DFT results

When orthorhombic CuSe2 is calculated with optB88-vdW, the density of states N(E) averaged over approximately EF ± 0.2 eV is 0.489 states/eV per atom.